{"compound": "B2 FeRh", "space_group": "Pm-3m", "method": "DFT (r2SCAN)", "interband ε2 (3 eV)": 25, "interband ε2 (5 eV)": 6.6}